| formula | space group | case | functional | remark | result |
|---|---|---|---|---|---|
| yttrium tin silicide Y2Sn3Si | C2221 | - | PET-OMAD-S (machine-learned potential) | - | Γ-point frequency of the computational cell's topmost phonon branch 325.3 cm⁻¹ |
| hafnium zirconium molybdenum carbide Hf2Zr2MoC5 | R3m | neutral vacant Zr site (site 2 of 2), 30-site supercell | DFT-r2SCAN | - | density of states within about 0.4 eV of the Fermi energy 0.386 states/eV per atom |
| Fe-Co-Ga compound FeCo3Ga2 | P4/mmm | Cu-on-Fe substitution, substitution level 1/4 | MACE-MPA-0 (machine-learned potential) | - | substitution energy E_sub 0.71 eV |
| magnesium niobium sulfide MgNb2S4 | Pnnm | (100)-oriented surface, 5.7 Å thick | DFT-PBEsol | - | electron affinity 3.79 eV |
| RbK3Cl8 | P1 | - | DFT-HSE06 | - | computed energy band gap 3.79 eV |
| L12 TiRh3 | - | Bi-on-Ti substitution, with 25% bismuth | HISS | - | density of states within about 0.4 eV of the Fermi energy 0.429 states/eV per atom |
| Hf4NbCN4 | R3m | neutral vacant Hf site (site 1 of 4), pure-element reservoirs, 30-atom supercell | PET-OMat-S (machine-learned potential) | - | ΔEf 2.31 eV |
| tantalum molybdenum selenide TaMo3Se8 | Imm2 | - | HSE06+D3(BJ) | - | density of states within about 0.4 eV of the Fermi energy 0.226 states/eV per atom |
| Hf4CN3 | C2/m | neutral vacant Hf site (site 4 of 4), pure-element reservoirs, 48-atom supercell | r2SCAN+SOC | doubtful: it includes the strain energy of another functional's geometry | ΔEf 4.99 eV |
| GdTe3 | - | Br substituting for Te (6-fold site) in a sheet, 1 in 24 | HISS | - | density of states within about 0.4 eV of the Fermi energy 0.166 states/eV per atom; net spin magnetic moment per cell 55.84 μ_B; largest local magnetic moment (spin contribution) 7.088 μ_B |
| YFePdSi2 | I-4m2 | (100) surface, 7.9 Å film | DFT-r2SCAN | - | total magnetic moment per atom 0.37 μ_B/atom |
| Ag-In-Bi compound AgInBi | Immm | (100)-oriented surface, 4.2 Å thick | r2SCAN+SOC | - | density of states within about 0.2 eV of the Fermi energy 0.675 states/eV per atom |
| Ag2AuVS4 | I-42m | neutral Au vacancy, 32-atom cell | MS0 | - | density of states within about 0.4 eV of the Fermi energy 0.305 states/eV per atom |
| Cr2Ag2SbS6(010) | C2/m | 5.4 Å thick | DFT-HSE06 | - | valence band maximum below the vacuum level 5.46 eV |
| indium gallium selenide InGaSe3 | P21/m | ultrathin sheet, 1L | DFT (LDA) | doubtful | electron affinity 4.99 eV |
| barium cobalt oxide Ba5Co5O14 | P-3m1 | C-on-O substitution (site 1 of 3), substitution level 1/14 | DFT-PBEsol | - | net spin magnetic moment per cell 7 μ_B; largest local magnetic moment (spin contribution) 2.575 μ_B |